Compound & System & Functional & Remark & Mean bond distance from surface O to its 3 nearest-neighbor cations [Å] & Bader partial charge averaged over surface oxygen atoms bridging 3 cations [e] & Average bond length d_avg between surface OH and its 1 coordinating cation [Å] & Average Bader charge of surface OH bonded to 1 cation [e] & Mean cation–OH bond distance for 2-fold coordinated OH at the surface [Å] & Average Bader charge of surface OH bonded to 2 cations [e] \\
\hline
freestanding (201)-oriented antipolar Pbca HfO2 thin film with a thickness of 8 cation layers & planes indexed using lattice constants 10.0, 5.2, 5.0 Å, after adsorption of 6 H2O on each face of the 74 Å² cell & r2SCAN+rVV10 & not checked against measurements & 2.09 & -1.30 & 2.06 & -0.69 & 2.17 & -0.69 \\